Simulation summary

formula & space group & system & functional & remark & result \\
\hline
hexagonal gallium nitride & - & pair made of F in an interstitial position and substitutional Sn on the Ga site, charge +1, C1 symmetry, local vibrational mode: the 2nd highest of 3, in a phonon gap & r2SCAN & its lab check passed, but had no case like this & harmonic wavenumber shift Δν for ¹⁵N-for-¹⁴N substitution at one nitrogen atom 2.17 Å from the defect's fluorine -3.0 cm^-1 \\
4H-SiC & P63mc & B on Si's site next to C on Si's site, 4H polytype, charge 0, C1 symmetry, local vibrational mode: the 3rd highest of 5 found about its light atoms, mostly of atoms other than the defect's C and B, in a phonon gap & r2SCAN & its lab check passed, but had no case like this; further local modes may be missing & ¹¹B→¹⁰B isotope shift of the harmonic frequency for the defect's B atom 1.2 cm^-1; Δν$_{harm}$ (¹²C→¹³C, one C at 1.64 Å from defect B) -11.6 cm^-1 \\
zinc-blende indium phosphide & - & pair made of a P vacancy and substitutional Si on the In site, charge +1, Cs symmetry, local vibrational mode: the 4th highest of 5, in a phonon gap & r2SCAN & its lab check passed, but had no case like this & isotopic shift Δν in the harmonic approximation (³⁰Si relative to ²⁸Si at the Si atom of the defect) -1.5 cm^-1 \\
cubic Y2O3 & Ia-3 & Al on Y's site next to interstitial O, charge +2, C1 symmetry, local vibrational mode: the highest of 3 & r2SCAN & its lab check passed, but had no case like this & change in harmonic vibrational frequency upon ¹⁸O labeling of the ¹⁶O atom of the defect -26.6 cm^-1 \\
monoclinic hafnia & P2$_1$/c & pair made of substitutional Sn on the Hf site and substitutional S on the O site, charge +4, at a 3-fold site of O, C1 symmetry, local vibrational mode: the highest of 2, mainly a stretch of O-S & r2SCAN & its lab check passed, but had no case like this & harmonic frequency shift Δω for ³⁴S relative to ³²S at the defect's sulfur site -8.6 cm^-1; Δω$_{harm}$ (¹⁶O → ¹⁸O at an O site 1.54 Å from the defect S) -36.5 cm^-1 \\
c-indium(III) oxide & - & pair made of substitutional Si on the In site and substitutional Si on the In site, charge +2, C1 symmetry, local vibrational mode: the 3rd highest of 8 found about its light atoms & r2SCAN & its lab check passed, but had no case like this; further local modes may be missing & harmonic frequency shift Δω of the defect with a ³⁰Si–³⁰Si pair relative to ²⁸Si–²⁸Si -9.1 cm^-1 \\
2H-molybdenum disulphide & - & pair made of a S vacancy and substitutional N on the S site, 2H polytype, at the measured lattice, charge 0, Cs but nearly C3v symmetry, local vibrational mode: the highest of 3 & r2SCAN & - & isotopic shift in harmonic frequency on replacing the defect's ¹⁴N with ¹⁵N -21.7 cm^-1 \\
cubic Sc2O3 & Ia-3 & vacancy of Sc next to interstitial H, charge 0, C1 symmetry, local vibrational mode: the 3rd highest of 4, mainly a stretch of O-O & r2SCAN & its lab check passed, but had no case like this & change in harmonic vibrational frequency upon ¹⁸O labeling of the ¹⁶O atom of the defect -22.7 cm^-1; Δω$_{harm}$ (¹⁶O → ¹⁸O, one O at 1.50 Å from the defect O) -23.0 cm^-1 \\
hexagonal La2O3 & P-3m1 & interstitial H next to interstitial O, charge +1, at a 6-fold site of O, C1 symmetry, local vibrational mode: the 2nd highest of 4, a bend or wag of H across its bond to O & r2SCAN & - & change in harmonic wavenumber upon deuteration at the defect's H site -326.2 cm^-1; harmonic frequency ratio r = ω(H)/ω(D) for deuterium substitution of the defect's hydrogen 1.406 \\